DFT results

r²SCAN+SOC gives WMo4Se10 (space group No. 8) a theoretical band gap of 0.97 eV. Experiment gives Mo0.8W0.2Se2 (alloy, P63/mmc) a smallest direct gap of 1.55 eV (single crystal, 300 K, A exciton transition energy, exciton binding not added, piezoreflectance).
LDA gives Ir4Sb3AsS4 (space group No. 146) a theoretical band gap of 1.12 eV.
PBEsol+DMFT predicts that PdAgF4(100) surface (space group No. 12) (14.3 Å slab) has a theoretical band gap of 0.00 eV.
HISS+SOC gives CsAu2F7(001) surface (space group No. 15) (9.4 Å slab) a theoretical band gap of 5.06 eV.
HSE gives CaYAgS3(100) surface (space group No. 11) (21.9 Å slab) a theoretical band gap of 1.68 eV.
HSE predicts that WRu5 (space group P-62m) has a theoretical band gap of 0.00 eV.
HSE predicts that the (010) surface of Sc3NiCu2 (space group Cmmm) (6.7 Å film) has a theoretical band gap of 0.00 eV.
rVV10 gives a 2D slab of InSb2Se (space group No. 160) (3-layer slab) a theoretical band gap of 0.00 eV.